Within DFT (PBEsol), intermetallic NiPd$_{6}$Sn (space group Fm$\bar{3}$m) is found to have a density of 11.52 g/cm³, an energy above competing phases of 61 meV/atom and a states at Fermi level of 1.30 per eV per atom. the aluminum tungsten oxide AlWO$_{4}$ (space group C2/m) was studied in DFT (r2SCAN), where its shear modulus equals 153.8 GPa and its Young's modulus equals 387 GPa. Within DFT (r2SCAN), Nd$_{2}$Tb$_{4}$O$_{8}$(O$_{2}$) (space group C2/m) (remark: 4f levels left out) is found to have a calculated least direct gap of 4.63 eV. intermetallic Co$_{3}$Pd$_{5}$ (space group P4/mmm) was studied in DFT (r2SCAN), where its formation energy equals 0.00 eV/atom. Within DFT (r2SCAN), the lithium titanium selenide Li$_{2}$Ti$_{5}$Se$_{8}$ (space group Cm) is found to have a volume of 19.4 Å³/atom. Within DFT (r2SCAN), the sodium gallium hydride NaGaH$_{4}$ (space group P2$_{1}$/c) is found to have a formation energy of -0.01 eV/atom. the tungsten boride W$_{4}$B (space group I$\bar{4}$m2) was studied in DFT (r2SCAN), where its magnetic moment equals 0.00 μB/atom. Within DFT (r2SCAN), intermetallic MnIr$_{3}$ (space group Pm$\bar{3}$m) is found to have a density of 18.83 g/cm³, a cohesive energy of 6.37 eV/atom and a states at Fermi level of 0.95 per eV per atom. Within DFT (r2SCAN), the lanthanum yttrium gallium oxide LaY$_{2}$GaO$_{6}$ (space group P2$_{1}$) is found to have a density of 6.16 g/cm³, an energy above competing phases of 102 meV/atom and a cohesive energy of 6.53 eV/atom. CdFe4V2O12 (space group R3m) was studied in hybrid DFT (HSE06), where its magnetic moment equals 0.00 μB/atom. intermetallic CrAg (space group P4/mmm) (spin polarization neglected) was studied in DFT (r2SCAN), where its density equals 9.30 g/cm³, its cohesive energy equals 2.21 eV/atom and its states at Fermi level equals 1.32 per eV per atom. Within DFT (r2SCAN), the technetium oxide TcO$_{3}$ (space group Pm$\bar{3}$m) is found to have a volume of 13.0 Å³/atom. Ti$_{2}$SiS$_{5}$ (space group R$\bar{3}$m) was studied in r²SCAN+rVV10, where its formation energy equals -1.16 eV/atom. intermetallic CoNi$_{5}$ (space group F$\bar{4}$3m) was studied in DFT (r2SCAN), where its formation energy equals 0.25 eV/atom. the tungsten nickel phosphide WNi$_{3}$P$_{5}$ (space group Pmn2$_{1}$) was studied in r²SCAN+rVV10, where its volume equals 13.2 Å³/atom. Within DFT (r2SCAN), the (101) surface of NbPO$_{5}$ (space group C222$_{1}$) is found to have a surface energy of 0.16 J/m2. the zirconium titanium manganese silicide ZrTiMn$_{3}$Si (space group P6$_{3}$mc) was studied in DFT (r2SCAN) (remark: the magnetic order is undecided), where its largest atomic moment equals 2.67 μB, its magnetisation equals 0.16 T and its size of the spin polarisation at Fermi level equals 21 %. Within r²SCAN+rVV10, the yttrium bismuth iridium selenide YBiIrSe$_{5}$ (space group P$\bar{1}$) is found to have a magnetic moment of 0.00 μB/atom. ordered Sn$_{0.5}$Ge$_{0.5}$Se$_{0.5}$S$_{0.5}$ (space group P2$_{1}$/m) was studied in hybrid DFT (HSE06), where its calculated band gap equals 1.28 eV. the strontium copper technetium oxide Sr$_{3}$Cu$_{2}$Tc$_{3}$O$_{10}$ (space group P$\bar{1}$) was studied in r²SCAN+U, where its shear modulus equals 68 GPa and its Young's modulus equals 179 GPa. Within AFQMC on the volume (against r²SCAN), alpha-PbO2-type GeO$_{2}$ (space group Pbcn) is found to have a correction by AFQMC to the volume of 0.1 %. the magnesium manganese oxide Mg$_{3}$Mn$_{2}$O$_{5}$ (space group I4/mmm) was studied in r²SCAN+U, where its shear modulus equals 97 GPa and its Young's modulus equals 243 GPa. Within DFT (r2SCAN), intermetallic Co$_{3}$Ni (space group P6$_{3}$/mmc) is found to have a formation energy of -0.02 eV/atom. LaHfSbO$_{5}$ (space group P2$_{1}$/c) was studied in r²SCAN+rVV10, where its volume equals 14.1 Å³/atom.